| crystal | symmetry | system | functional | remark | result |
|---|---|---|---|---|---|
| monoclinic C2H2N6O4 | P21/c, No. 14 | under 4 GPa | HSE06+D3(BJ) | - | softest optical mode frequency at q = 0 (negative if unstable) 49.26 cm⁻¹ |
| tetragonal HfTa2WO10 (hafnium tantalum tungsten oxide) | P4, No. 75 | under 10 GPa | r²SCAN | doubtful: two programs disagree under PBEsol | imaginary part of the refractive index at 193 nm 1.060 |
| tetragonal Al1 B1 Li2 Se4 | I-4, No. 82 | - | HSE06 | - | electron effective mass 0.41 m_0 |
| trigonal S6 Sn3 Te2 Zr1 | P3m1, No. 156 | - | rev-vdW-DF2 | - | V/N 24.9 Å³/atom |